Computed values

Sn3S5Se (space group No. 157) | rVV10 | bulk modulus 36 GPa
half-Heusler TiPtGe (space group No. 216), uniaxial strain ∥ [111]: +2% | rMS-RPBEl | energy relative to the unstrained cell 4.920 meV/atom | uniaxial stress, positive in tension 4.705 GPa